r2SCAN+U gives Fe4 H3 O15 P3 (C2/c) a distance to the next valence band of its spin of 0.04 eV. r2SCAN+rVV10 gives C26H20FeN10O4S2 (P-1) a distance to the next valence band of its spin of 2.14 eV and a distance to the valence top of the other spin of 1.63 eV. r2SCAN+U predicts that Bi2 Ni1 O6 Zr1 (P2_1/c) has a distance to the next valence band of its spin of 0.00 eV. r2SCAN+rVV10 predicts that C20H22MnN12O4 (P-1) has a distance to the next valence band of its spin of 0.21 eV and a distance to the valence top of the other spin of 1.27 eV. r2SCAN+U gives Na2Co(SeO4)2·2H2O (P-1) a distance to the next valence band of its spin of 0.09 eV. r2SCAN+rVV10 predicts that Cr1 Cs1 Gd1 S3 (Cmcm) has a distance to the next valence band of its spin of 0.06 eV. r2SCAN+U predicts that F2 Na9 O20 Si4 U3 (P2/m) has a distance to the next valence band of its spin of 1.82 eV and a distance to the valence top of the other spin of 1.48 eV. r2SCAN+rVV10 predicts that Ba1 Mn1 S4 Sn1 (Fdd2) has a distance to the next valence band of its spin of 0.00 eV. r2SCAN+U+rVV10 predicts that Cl5 F1 Fr2 V1 (I4mm) has a distance to the next valence band of its spin of 0.23 eV. r2SCAN+rVV10 predicts that Na2LiPuI6 (R3) has a distance to the next valence band of its spin of 0.15 eV and a distance to the valence top of the other spin of 0.88 eV. r2SCAN+U+rVV10 predicts that Cl8 Cs1 Fe2 Y1 (P-1) has a distance to the next valence band of its spin of 0.86 eV. r2SCAN+U+rVV10 predicts that CsCrCl3 (C2/c) has a distance to the next valence band of its spin of 0.00 eV. r²SCAN gives Cs3 O4 Pt1 (I4/mmm) a distance to the next valence band of its spin of 0.14 eV. r2SCAN+U gives SrCoO3 (C2221) a distance to the next valence band of its spin of 0.01 eV. r2SCAN+U+rVV10 gives Cs3AgMn2Br8 (P-3m1) a distance to the next valence band of its spin of 0.18 eV. r²SCAN predicts that wurtz-kesterite Li2CoSnS4 has a distance to the next valence band of its spin of 0.01 eV. r2SCAN+rVV10 gives FrMnCmSe3 (Cmcm) a distance to the next valence band of its spin of 0.00 eV. r2SCAN+rVV10 gives CsLiNpCl6 (P-31c) a distance to the next valence band of its spin of 0.00 eV and a distance to the valence top of the other spin of 1.15 eV. r2SCAN+U gives Mn1 O4 Sc2 (Fd-3m) a distance to the next valence band of its spin of 0.00 eV. r2SCAN+U+rVV10 gives Na2NiBr4 (Cmmm) a distance to the next valence band of its spin of 0.09 eV. r2SCAN+U predicts that beta-cobalt sulfate has a distance to the next valence band of its spin of 0.00 eV. r2SCAN+U gives Mg1 Mn6 O12 (Cc) a distance to the next valence band of its spin of 0.02 eV. r²SCAN predicts that Ba2 Cr1 Nb1 S6 (C2/m) has a distance to the next valence band of its spin of 0.00 eV. r²SCAN predicts that Cu1 Nb2 O9 Sr3 (C2/m) has a distance to the next valence band of its spin of 0.33 eV.